DFT results

Q: What does vdW-DF-C09 give for the (110) surface plane of zinc-blende AlAs (F-43m) (10.1 Å thick layer)?
A: The calculated smallest direct gap is 1.285 eV.
Measurements on bulk AlAs (F-43m) find a smallest direct gap of 3.1 eV (0 K, at zone centre).

Q: What does PBE0@PBE give for the (001) surface plane of tetragonal GeO2 (5.8 Å thick layer)?
A: The calculated band gap is 4.81 eV.
Experimentally, bulk GeO2 (rutile, P42/mnm) has a band gap of 4.6 eV.

Q: What does BLYP give for Fe3Co2Ni (P2/m)?
A: The magnetic moment is 2.03 μB/atom.

Task: estimate the DFT-PBE result for FePCl (Pmn21).
Answer: elastic Debye temperature 478.1 K